r²SCAN+D3(BJ)-ATM gives a (10-10) slab of 6H-ZnS [P6_3mc] (7.8 Å film) an electron affinity of 4.00 eV. As measured, ZnS (phase not stated) has an electron affinity of 3.9 eV (300 K).